Computed values

We ran HISS on F4 Mo1 N2 in P-1, No. 2 (uniaxial strain ∥ [100]: -1.6%) and found that its net magnetic moment μ is 0.3 Bohr magnetons per atom.
When ordered Mg0.8Hg0.2O in I4/m, No. 87 is calculated with PET-MAD-S 1.6 (machine-learned potential), the cell volume per atom is 10 Å³ per atom.
When Cd1 Hg2 S2 Se1 in Cmc21, No. 36 is calculated with Stillinger-Weber (force field), the polycrystalline shear modulus in the Voigt-Reuss-Hill approximation is 26.76 GPa, the modulus of elasticity (Hill average) is 70.11 GPa, the Poisson's ratio (Voigt–Reuss–Hill average) is 0.310, the polycrystalline P-wave velocity is 3.726 km/s, the aggregate shear-wave velocity VS is 1.955 km/s and the θD from elastic constants is 219.9 K.
We ran CAM-B3LYP on F6 Fe1 La1 in Fm-3m, No. 225 (+1.6% (110) biaxial strain) (remark: without LO-TO splitting) and found that its highest-frequency Γ mode without LO–TO splitting is 604 1/cm.